formula	symmetry	method	result
Y₂Ni₃CuGa₄	P4̄m2	r2SCAN	Bader volume averaged over Y sites 15.4 Å³; Bader volume averaged over Ni sites 16.5 Å³; Bader volume averaged over Cu sites 15.4 Å³; Bader volume averaged over Ga sites 16.6 Å³
VCrB4	P6/mmm	r2SCAN	Bader volume averaged over V sites 8.0 Å³; Bader volume averaged over Cr sites 8.3 Å³; Bader volume averaged over B sites 7.7 Å³
10M martensite Ni₂MnGa	C2/m	r2SCAN	Bader volume averaged over Ni sites 12.5 Å³; Bader volume averaged over Mn sites 10.6 Å³; Bader volume averaged over Ga sites 12.3 Å³
Li2TeO4	P4122	r2SCAN	Bader volume averaged over Li sites 3.1 Å³; Bader volume averaged over Te sites 8.8 Å³; Bader volume averaged over O sites 15.2 Å³
Ba₂AgAuSb₂	P6̄m2	r2SCAN+rVV10	Bader volume averaged over Ba sites 27.8 Å³; Bader volume averaged over Ag sites 26.3 Å³; Bader volume averaged over Au sites 30.3 Å³; Bader volume averaged over Sb sites 36.6 Å³
Y₇Ni₂Se₂	Imm2	r2SCAN	Bader volume averaged over Y sites 20.0 Å³; Bader volume averaged over Ni sites 33.0 Å³; Bader volume averaged over Se sites 32.2 Å³
NiGeP	Pmn21	r2SCAN	Bader volume averaged over Ni sites 11.3 Å³; Bader volume averaged over Ge sites 15.7 Å³; Bader volume averaged over P sites 16.2 Å³
wadeite-type K₂HfSi₃O₉	-	r2SCAN	Bader volume averaged over K sites 20.6 Å³; Bader volume averaged over Hf sites 9.8 Å³; Bader volume averaged over Si sites 2.8 Å³; Bader volume averaged over O sites 16.8 Å³
AgNO2	Imm2	r2SCAN+rVV10	Bader volume averaged over Ag sites 18.1 Å³; Bader volume averaged over N sites 8.7 Å³; Bader volume averaged over O sites 12.2 Å³
Sn₂AsSe	R3̄m	r2SCAN+rVV10	Bader volume averaged over Sn sites 22.3 Å³; Bader volume averaged over As sites 26.4 Å³; Bader volume averaged over Se sites 28.4 Å³
PtH₁₄C₁₀O₄	P1̄	r2SCAN+rVV10	Bader volume averaged over Pt sites 21.7 Å³; Bader volume averaged over H sites 6.5 Å³; Bader volume averaged over C sites 9.0 Å³; Bader volume averaged over O sites 14.2 Å³
Ta₁₄NbRu	Cmmm	r2SCAN	Bader volume averaged over Ta sites 17.6 Å³; Bader volume averaged over Nb sites 16.4 Å³; Bader volume averaged over Ru sites 20.6 Å³